DFT results

| crystal | space group | system | method | surface formation energy [J/m2] |
|---|---|---|---|---|
| tetragonal Zn2PdO4 | P4_122 | (1 0 0)-oriented surface | DFT-r2SCAN | 1.61 |